- WAl12 (space group Im-3), Rh substituting for W, 1 in 4: rev-vdW-DF2 (remark: doubtful: it includes the strain energy of another functional's geometry) substitutional energy -1.7 eV
- In4Ag2Sc (space group P4/mmm, No. 123), cadmium substitutional on indium, 1-in-16 replacement: DFT-PBEsol substitutional energy 0.1 eV
- AlTi3C (space group R-3m, No. 166), bismuth substitutional on titanium, 1-in-21 replacement: DFT-HSE06 substitutional energy 5.4 eV
- L12 titanium trialuminide, niobium substitutional on titanium, 1-in-8 replacement: DFT (LDA) (remark: doubtful: it includes the strain energy of another functional's geometry) substitutional energy 0.5 eV
- cadmium diarsenide (CdAs2) (space group I4_122, No. 98), vanadium substitutional on cadmium, 1-in-16 replacement: MACE-MPA-0 (machine-learned potential) substitutional energy 1.2 eV
- Ge2Si (space group Pmm2, No. 25), phosphorus substitutional on silicon (site 1 of 4), 1-in-16 replacement: DFT-HSE06 (remark: doubtful: it includes the strain energy of another functional's geometry) substitutional energy 0.7 eV
- O1-nickel(IV) oxide (space group P-3m1, No. 164), selenium substitutional on oxygen, 1-in-18 replacement: rVV10 substitutional energy 1.4 eV
- AuMn3N (space group Pm-3m, No. 221), carbon substitutional on nitrogen, 1-in-8 replacement: r2SCAN+rVV10 (remark: not the ground state) substitutional energy 1.5 eV
- NiAs-type magnesium telluride, arsenic substitutional on tellurium, 1-in-24 replacement: DFT-HSE06 (remark: doubtful: it includes the strain energy of another functional's geometry) substitutional energy 1.9 eV
- B-Ta2O5 (space group C2/c), Au substituting for Ta, 1 in 12: PET-OMAD-S+D3(BJ) (machine-learned potential) substitutional energy 11.4 eV
- chalcopyrite cadmium germanium diarsenide (space group I-42d, No. 122), gold substitutional on germanium, 1-in-8 replacement: MS1 (remark: doubtful: it includes the strain energy of another functional's geometry) substitutional energy 1.3 eV
- orthorhombic zinc silicon nitride, boron substitutional on zinc, 1-in-8 replacement: r2SCAN+D4 (remark: doubtful: it includes the strain energy of another functional's geometry) substitutional energy 3.5 eV